Within DFT-r2SCAN, a rhombohedral Au2 In1 Sn1(112̄0) slab (R3m) (5.9 Å film) is found to have a work function φ of 4.36 eV.
Within HSEsol, the (100) surface of Mn2Hg5 (P4/mbm) (14.6 Å film) is found to have a work function φ of 4.17 eV.
a trigonal Mo3 Ta1 Ti2(112̄0) slab (P3m1) (6.8 Å film) was studied in HSEsol, where its work function φ equals 4.87 eV.
Within DFT-PBEsol, an orthorhombic Mg1 Si1 Sr1(100) slab (Pnma) (15.5 Å film) is found to have a work function φ of 4.20 eV.
Within optPBE-vdW, an orthorhombic Au6 In1 Sn3(110) slab (Cmc2₁) (13.9 Å film) is found to have a work function φ of 4.58 eV.
Within HSEsol, the (100) surface of Zr3Fe (Cmcm) (6.5 Å film) (remark: doubtful: the cells may be in different spin or electronic states, so their differences needn't come from the stated change) is found to have a work function φ of 3.33 eV.
an orthorhombic Al1 In5(100) slab (Cmmm) (10.1 Å film) was studied in HSEsol (remark: doubtful), where its work function φ equals 3.88 eV.
a hexagonal Ag1 Al3 Ge2 La3(101̄0) slab (P6̄2m) (18.9 Å film) was studied in DFT-r2SCAN, where its work function φ equals 2.35 eV.
Within DFT-r2SCAN, a monoclinic B1 Ca3 Ir2(100) slab (C2/c) (4.5 Å film) is found to have a work function φ of 3.18 eV.
The (10-10) surface of Sr2PtIn6 (P-3m1) (22.8 Å film) was studied in DFT-PBEsol, where its work function φ equals 3.15 eV.
A Br-for-Te substitution (Br_Te) (site 3 of 3) in a sheet of Hf1 Se3 Te3 Zr2 (1 in 9) was studied in DFT-PBEsol, where its work function φ equals 4.93 eV.
a monoclinic Mn2 S4 Ti1(010) slab (C2/m) (8.2 Å film) was studied in DFT-r2SCAN (remark: doubtful), where its work function φ equals 5.33 eV.
The (001) surface of La2GaTe (Cmcm) (4.4 Å film) was studied in r²SCAN+SOC, where its work function φ equals 2.48 eV.
a tetragonal Fe1 Ga3 Sc4(110) slab (P4/mmm) (11.3 Å film) was studied in DFT-PBEsol, where its work function φ equals 3.88 eV.
a tetragonal As2 Hf1 Ti2 Zr1(100) slab (I4mm) (7.5 Å film) was studied in r²SCAN+SOC, where its work function φ equals 3.78 eV.
Within WC, a tetragonal H1 Li1 Pd1(110) slab (P4/mmm) (3.9 Å film) (remark: doubtful) is found to have a work function φ of 4.30 eV.
a cubic Ir1 Mg1 Sc2(110) slab (Fm3̄m) (11.7 Å film) was studied in DFT-PBEsol, where its work function φ equals 4.00 eV.
a hexagonal Pd1 S2 V1(112̄0) slab (P6̄m2) (9.2 Å film) was studied in r²SCAN+SOC, where its work function φ equals 4.69 eV.
Within DFT-r2SCAN, an orthorhombic Ni2 Si2 Ta1 Ti1(010) slab (Amm2) (7.9 Å film) is found to have a work function φ of 4.45 eV.
A 2D sheet of monoclinic Hf2 Se8 Sn1 V1 (P2/m) (2 layers) was studied in GAM (remark: not the ground state; doubtful), where its work function φ equals 5.34 eV.
Within HISS, an orthorhombic Ca1 Mg1 Sb2(100) slab (Pmmn) (6.5 Å film) is found to have a work function φ of 4.43 eV.
Within DFT-r2SCAN, a cubic Ag1 Bi1 Mg1(110) slab (F4̄3m) (16.4 Å film) is found to have a work function φ of 4.11 eV.
The (11-20) surface of LaAu4AgGa2 (R-3m) (6.7 Å film) was studied in DFT-r2SCAN, where its work function φ equals 4.13 eV.
a rhombohedral Ge1 Ni2 Sr1(112̄0) slab (R3̄m) (6.1 Å film) was studied in DFT-HSE06, where its work function φ equals 3.15 eV.
a tetragonal Ca1 Nb1 Rh2(110) slab (P4/mmm) (11.1 Å film) was studied in DFT-PBEsol, where its work function φ equals 3.59 eV.
The (100) surface of La2Pd4P3 (I-4m2) (4.2 Å film) was studied in DFT-PBEsol, where its work function φ equals 3.97 eV.
Within DFT-PBEsol, a cubic Ba1 Ga1 Pt1(001) slab (P2₁3) (10.2 Å film) is found to have a work function φ of 3.01 eV.
Within DFT-PBEsol, a (101̄0) slab of Ag6 Ca1 Sr2 (about 7 Å thick ({11-20} on the underlying hexagonal axes), with Cd for the outermost Ag) is found to have a work function φ of 3.50 eV.
a cubic Cd1 Ge1 Li2(110) slab (Fm3̄m) (9.0 Å film) was studied in r²SCAN+rVV10, where its work function φ equals 3.58 eV.
Within DFT-HSE06, a (110) slab of Pt5 Ta1 (about 14 Å thick ({311} on the underlying cubic axes), with Rh for the outermost Pt) is found to have a work function φ of 4.89 eV.
Within DFT (LDA), a tetragonal Bi1 Ca1(110) slab (P4/mmm) (10.5 Å film) is found to have a work function φ of 3.60 eV.
a tetragonal Gd1 Pt2 Si2(100) slab (P4/nmm) (4.2 Å film) was studied in HSEsol, where its work function φ equals 4.36 eV.